formula	symmetry	case	theory	result
monoclinic ruthenium dioxide	#14	-	PBEsol+U	frequency of the highest polar LO mode 735 cm⁻¹
Cu2V2O7	P-1	at 600 K	DFT-r2SCAN	frequency at 50% cumulative lattice thermal conductivity 50 cm⁻¹; frequency at 90% cumulative lattice thermal conductivity 303 cm⁻¹